## Ga-Zn-O in the amorphous phase (Ga:Zn at. ratio 1:1), Ga atom (neighbours O at 1.84, 1.85, 1.89 and 1.92 Å; nearest metal Ga at 3.14 Å; 4.67 Å from the defect) at an O vacancy (charge +1; the missing O was bonded to 2 Ga and 1 Zn; nearest metals Ga at 1.9 Å, Zn at 1.9 Å, Ga at 2.5 Å, Zn at 3.0 Å and Ga at 3.4 Å)
HSE06 on r2SCAN geometries results
remark: a learned potential made the glass; this form is never the stable one in HSE06
net s spin on the atom (in its PAW sphere): 0.001 electrons
net p spin on the atom (in its PAW sphere): 0.002 electrons
net d spin on the atom (in its PAW sphere): 0.001 electrons

## bare Ru(0001) surface, reaction Ru(tmm)(CO)3 → Ru(tmm)(CO)2* + CO* (Ru(tmm)(CO)3 = tricarbonyl(trimethylenemethane)ruthenium) at a full inhibitor layer of butanal (bound by butanal → C4H7O* + ½ H2; 3.8 per nm²), 1.57 nm² supercell, gas pressure 10 Pa
transition-state theory on optB88-vdW//r2SCAN+rVV10 results
remark: not checked against measurements; from a constrained structure, not a true saddle; the inhibitors move aside, over an unknown barrier; the top may be a constrained point on the way into the layer; with estimated vibrations
log10 of the rate constant of the reaction from the adsorbed state in s⁻¹ (250 °C): -5.0

## an isolated pair of neutral P and Ar atoms, lowest electronic state found, head-on collision, by centre-of-mass energy
scalar-relativistic PBE0 results
remark: not checked against measurements
distance of closest approach (at 1000 eV): 0.4335 Å
distance of closest approach (at 3000 eV): 0.2696 Å

## an isolated pair of neutral Si and Rh atoms, lowest electronic state found, head-on collision, by centre-of-mass energy
scalar-relativistic CCSD(T) results
remark: not checked against measurements
distance of closest approach (at 1000 eV): 0.528 Å
distance of closest approach (at 3000 eV): 0.3582 Å

## structural model 3 of SiO2 on (001)-oriented Si, Si atom (bonded to 2 O at 1.64 Å and 2 Si at 2.33 to 2.35 Å; 0.6 Å from the defect's centre; 0.9 Å into the Si from the interface) at a regular Si-Si bond with added F (charge +1; 0.6 Å into the Si from the interface) in a stack
DFT-HSE06 results
remark: one small model of the interface; the passivant doesn't stay bonded at the defect; the named bond stays whole, and another breaks
intrinsic-atomic-orbital (IAO) charge of Si (ground state): 1.05 e

## bare W(110), reaction [C6H5N]H* + Hf(OiPr)4 → [C6H5N]Hf(OiPr)3* + iPrOH (Hf(OiPr)4 = tetraisopropoxohafnium) at a full inhibitor layer of aniline (bound by aniline → C6H6N* + ½ H2; 2.0 per nm²), 1.48 nm² cell, gas at 10 Pa
transition-state theory on r2SCAN+rVV10 results
remark: not checked against measurements; with estimated vibrations
Arrhenius activation energy of the reaction from the adsorbed state (250 °C): 0.66 eV
log10 of the prefactor of the reaction from the adsorbed state in s⁻¹ (250 °C): 13.1
log10 of the rate constant of the reaction from the adsorbed state in s⁻¹ (250 °C): 6.8
log10 of the reverse rate constant in s⁻¹ (250 °C): 11.7
log10 of the reaction probability per collision (250 °C): 0.0

## sapphire (Al2O3), interstitial Fe, charge -1, spin 1/2, about C1 symmetry, nucleus: Al with 4 O at 1.79 to 2.04 Å and 1 Fe at 2.16 Å, 2.16 Å from the atom with the most spin
DFT-HSE06 results
remark: this charge is never the stable one; the isotropic part lacks core polarization
isotropic ²⁷Al hyperfine coupling a: -314 MHz
axial ²⁷Al hyperfine coupling b (A∥ = a + 2b): -8.60 MHz

## gas-phase dissociation AgCp → Ag + Cp
PBE0-D3(BJ)//ωB97X-D3(BJ) results
remark: not checked against measurements
bond dissociation energy at 0 K: 1.43 eV